AGGS (space group No. 82) by phonons at Γ and the response to a field (r²SCAN) -> relative permittivity ε_r (static, AMSET input) 8.6, effective polar optical phonon energy 31 meV
BaPd2S4 (space group No. 11) by DFT-r2SCAN -> r2SCAN-BTE phonon thermal conductivity at 300 K, maximised over all directions 3.69 W/(m K), r2SCAN isotope effect P = (κ_pure − κ_nat)/κ_nat on the lattice thermal conductivity at 300 K 2.0 %
La3Mg4Si4(001) slab (space group No. 71) by DFT-r2SCAN -> E_surf 1.04 J/m2
ordered Cd0.5Zn0.5Se0.25S0.75 (space group No. 5) by phonons at Γ and the response to a field (r²SCAN+rVV10) -> relative permittivity ε_r (static, AMSET input) 9.1, effective polar optical phonon energy 35 meV
langasite-type CTGS by DFT-r2SCAN -> crystal density 4.63 g/cm^3, formation energy ΔE_cp relative to the most competing phases 5 meV/atom, atomisation energy per atom 6.00 eV/atom; vs experiment: density 4.63 g/cm³ (langasite type, single crystal, 298 K)
In3Se4 (space group No. 166) by DFT-r2SCAN -> bandwidth of hyperbolic dispersion 0.74 eV, chroma 6, CIE 1976 lightness (L*) 63, CIE a* -4, b* value -5, lowest plasma energy ħω_p over all polarisations 1.32 eV
CaLaCrTiO6 (space group No. 8) by derived from displacements and Berry phases for the dielectric response (r²SCAN) -> frequency of the softest polar mode 84 cm-1
Ga4GeSb2Se (space group No. 82) by r²SCAN, of the electrons alone, at long wavelengths -> birefringence magnitude 0.053, index of refraction 3.787
ZnBe2S3 (space group No. 43) by Boltzmann equation in r²SCAN -> mean fractional phonon linewidth ⟨Γ/ω⟩ at T = 300 K from r²SCAN 0.6 %, lattice thermal conductivity (κ_xx + κ_yy + κ_zz)/3 at 300 K (r2SCAN, BTE) 19.83 W/(m K)
ordered Sr0.75Ca0.25O (space group No. 221) by Boltzmann equation in r²SCAN -> mean fractional phonon linewidth ⟨Γ/ω⟩ at T = 300 K from r²SCAN 20.1 %
SrLaMnSbO6 (space group No. 7) by DFT-r2SCAN -> integrated molar absorption coefficient of the strongest IR line 960 km/mol per formula unit, total IR intensity per unit volume 57.00 km/mol per Å³, relative contribution of the strongest band to the total infrared intensity 13 %, ω_max(Γ) without LO-TO splitting 637 cm-1
CrRu3 (space group No. 194) by DFT-r2SCAN -> max. atomic moment 2.39 μ_B, saturation magnetization 0.17 T, absolute value of the spin polarization at E_F 3 %, energy change from FM to the most stable non-FM ordering 66 meV per magnetic atom
Mg4RhGa3 (space group Pmm2) by DFT-r2SCAN -> crystal density 4.74 g/cm^3, formation energy ΔE_cp relative to the most competing phases 68 meV/atom, atomisation energy per atom 2.89 eV/atom, electronic density of states at the Fermi level N(E_F) 0.35 per eV per atom
Tb7Cu3Te12 (space group P31m), (11-22) surface by DFT-r2SCAN -> E_surf 0.40 J/m2
EuCuTeF (space group No. 129) by DFT-r2SCAN -> crystal density 7.43 g/cm^3, atomisation energy per atom 4.36 eV/atom
Nb6Mo5Ru (space group Immm) by r²SCAN with the coupling to phonons -> Sommerfeld coefficient γ (r2SCAN, SOC-corrected where applicable) 20.29 mJ/(mol K²)